According to PBE, InSn in Pm-3m, #221 has a volume per atom of 28.1 Å³ per atom. At the PBE+U level, Gd4Ir3Ge8 in Pmm2, #25 shows a volume per atom of 20.5 Å³ per atom. According to PW91, a sheet of CdI2 has a CBM depth below vacuum of 3.98 eV. At the WC level, a sheet of Sb2SeTe2 shows a calculated energy band gap of 0.74 eV. At the PBE level, Ag3In5 in Amm2, #38 (remark: doubtful) shows a density of states within about 0.2 eV of the Fermi energy of 0.295 states/eV per atom. According to LDA, LiBrF in I4/mmm, #139 has a lowest zone-center optical phonon frequency (negative if imaginary) of -233.3 cm⁻¹. According to HSE06@PBE, Y3Si6N11 in P4bm, #100 (under biaxial strain of +3% in the (001) plane) has a calculated energy band gap of 4.23 eV. At the PBE0@PBE level, anti-Ruddlesden-Popper Ca4Sb2O in I4/mmm (-1% biaxial strain in the (001) plane) shows a calculated min. direct gap of 2.649 eV. At the mBJ level, alpha-quartz SiO2 (under biaxial strain of -1% in the (0001) plane) shows a calculated energy band gap of 8.41 eV. In the lab, unstrained SiO2 (quartz, P3121) shows a band gap of 9.0 eV (approximate). According to PBE, HfSnO4 in Cmmm (+1% uniaxial strain along [001]) has a lowest zone-center optical phonon frequency (negative if imaginary) of 115.2 cm⁻¹. At the PBEsol level, Pb2ScTaO6 in Pmm2, #25 (remark: doubtful: it includes the strain energy of another functional's geometry) shows an E_form of -2.52 eV per atom. At the r2SCAN level, WRhCd2 in Fm-3m, #225 shows a calculated energy band gap of 0.00 eV. According to r2SCAN, TiMoCo6 in P-6m2 has a calculated energy band gap of 0.00 eV. According to PBEsol, PtIn2 in Fm-3m (at 3 GPa) (remark: without LO-TO splitting) has a top zone-centre optical mode of 149 cm⁻¹. According to PBEsol, In3Ga2AlP6 in Cm, #8 (-1% strain applied along the [100] axis) has a hole effective mass (harmonic mean over directions) of 0.198 m_0, a ΔE vs. the undeformed cell of 0.917 meV/atom and a tension-positive uniaxial stress of -1.247 GPa. According to r2SCAN, WMo3 in Cmmm, #65 has a volume per atom of 15.8 Å³ per atom. At the r2SCAN level, Ga6AlSb7 in Imm2, #44 (under biaxial strain of +0.5% in the (001) plane) shows a ΔE vs. the undeformed cell of 0.362 meV/atom and a mean biaxial stress (tension positive) of 0.449 GPa. At the rVV10 level, Ge2Ga2Te5 in P-3m1, #164 (remark: doubtful: the k-mesh, or the interpolation on it, may be too coarse) shows a density of states within about 0.2 eV of the Fermi energy of 0.451 states/eV per atom. According to PBE, InSc3N4 in P4/mmm, #123 has an E_form of -1.33 eV per atom. According to AM05, rock-salt HfC in Fm-3m, #225 (under biaxial strain of -3% in the (110) plane) has a density of states within about 0.2 eV of the Fermi energy of 0.144 states/eV per atom. According to PBE, In3Ga2AlSb6 in P3m1, #156 (P3m1 ordering, 12% unlike pairs) (remark: doubtful: it includes the strain energy of another functional's geometry) has an E_form of -0.12 eV per atom. At the PBE level, KNbO3 in Pm-3m, #221 (-2.4% axial strain along [111] at fixed cross-section) shows a mean nearest-neighbour distance of 2.154 angstrom, a minimum first-shell distance around O of 1.993 angstrom and a longest O bond length in the first coordination shell of 1.993 angstrom. At the LDA level, BaHfN2 in R3m, #160 (under biaxial strain of -1.2% in the (0001) plane) shows a ΔE vs. the undeformed cell of 3.575 meV/atom and a mean biaxial stress (tension positive) of -2.627 GPa. According to AM05, Ba2TiSnO6 in Fm-3m, #225 (remark: doubtful) has a hole effective mass (harmonic mean over directions) of 1.116 m_0.